At the LAK on r2SCAN geometries level, AlN:Se (P63mc, [Se] = 3.0×10²¹ cm⁻³, 6.25% of N sites) (periodic array of neutral dopants, at the undoped r2SCAN lattice, no spin-orbit coupling) (remark: not checked against measurements; the structure may be peculiar to so small a cell) shows a calculated E − E_VBM of the second-lowest majority-spin impurity band in the gap, band average of 2.98 eV, a calculated bottom of the second majority-spin impurity band from the bottom of the gap, above the valence-band edge of 2.45 eV, a calculated E_top − E_VBM of the second-lowest majority-spin impurity band in the gap of 3.24 eV, a filling of the second-lowest majority-spin impurity band in the gap of 100 %, a localisation on Se of the next-to-lowest majority-spin impurity band in the gap of 1 % and a projected weight on the selenium dopant's neighbours of the second-lowest majority-spin impurity band in the band gap of 38 %.